Calculated properties

Hf2 Mn1 Rh1 (110) surface (P4/mmm, #123), thickness t = 11.2 Å by optB88-vdW => net magnetic moment μ 0.20 μB per atom
Ru1 V5 W4, thin film exposing the (101) face, ≈9-Å-thick layer, film plane {510} in the underlying cubic frame, outermost V exchanged for Cr by DFT-PBEsol => net magnetic moment μ 0.21 μB per atom
Co1 Ni1 Pd1 (100) surface (C2/m, #12), thickness t = 5.3 Å by DFT-r2SCAN => net magnetic moment μ 1.08 μB per atom
Ga1 Mn2 Zn1 (110) surface (Fm-3m, #225), thickness t = 4.1 Å by r²SCAN+rVV10 => net magnetic moment μ 2.01 μB per atom
Ag1 Cu5 Ni1 (11-20) surface (R3m, #160), thickness t = 3.9 Å by r²SCAN+rVV10 => net magnetic moment μ 0.10 μB per atom
Fe3 In1 Pb1 Sn1 (Amm2, #38) by DFT-PBEsol => net magnetic moment μ 0.92 μB per atom
Fe3Ni2 (Pmna), (100) surface, 4.0 Å film by DFT-HSE06 (remark: doubtful: the cells may be in different spin or electronic states, so their differences needn't come from the stated change) => net magnetic moment μ 2.12 μB per atom
Mn3 Ni4 Pt1 (C2/m, #12) by DFT-HSE06 => net magnetic moment μ 1.89 μB per atom
Ga2 Ti1 Zr2 (101) surface (P4/mbm, #127), thickness t = 6.6 Å by DFT-PBEsol => net magnetic moment μ 0.03 μB per atom
Co5CuAl6 (Cmmm), (010) surface, 12.1 Å film by DFT-r2SCAN (remark: doubtful: the run may have ended in a false, metastable or unconverged electronic or spin state) => net magnetic moment μ 0.21 μB per atom
Br2 Cl4 Os1 Rb2 (101) surface (I4/mmm, #139), thickness t = 11.6 Å by DFT-PBEsol => net magnetic moment μ 0.22 μB per atom
SrCo2Sb2 (I4/mmm) by DFT-PBEsol => net magnetic moment μ 0.31 μB per atom